Computed values

Q: What does DFT-r2SCAN give for Fe4RhPt [#216]?
A: The states at the Fermi level per eV per atom of its element (Fe 3d) is 0.44, the states at the Fermi level per eV per atom of its element (Rh 4d) is 0.45 and the states at the Fermi level per eV per atom of its element (Pt 5d) is 0.22.

Task: estimate the DFT-r2SCAN result for Ni3Cu [#123].
Answer: states at the Fermi level per eV per atom of its element (Ni 3d) 0.86 and states at the Fermi level per eV per atom of its element (Cu 3d) 0.17

Q: What does DFT-r2SCAN give for Ca2Ni4Ga3Ge [P-4m2]?
A: The states at the Fermi level per eV per atom of its element (Ca 3d) is 0.39, the states at the Fermi level per eV per atom of its element (Ni 3d) is 0.58, the states at the Fermi level per eV per atom of its element (Ga 4s) is 0.063, the states at the Fermi level per eV per atom of its element (Ga 4p) is 0.48, the states at the Fermi level per eV per atom of its element (Ge 4s) is 0.029 and the states at the Fermi level per eV per atom of its element (Ge 4p) is 0.51.

Q: What does DFT-r2SCAN give for Ti6CoIr5 [#65]?
A: The states at the Fermi level per eV per atom of its element (Ti 3d) is 1.08, the states at the Fermi level per eV per atom of its element (Co 3d) is 0.22 and the states at the Fermi level per eV per atom of its element (Ir 5d) is 0.31.